First-principles data

[GGA-PBEsol] Al2Y intermetallic (space group Fd-3m, No. 227), random vacancies on the Y sublattice, defect-to-lattice-site ratio 5.9:100, corresponding to 18% of the yttrium positions: smallest nearest-neighbour separation between yttrium atoms = 3.32 Å, smallest separation between any yttrium atom and its nearest aluminum neighbour = 3.07 Å, smallest nearest-neighbour separation between aluminum atoms = 2.66 Å